Calculated properties

MgPbTi2O6 in I4mm | PBEsol (remark: doubtful: the cell and its end members may not have kept one structure) | formation energy referenced to the P4mm phases of PbTiO3 and MgTiO3 -0.004 meV/atom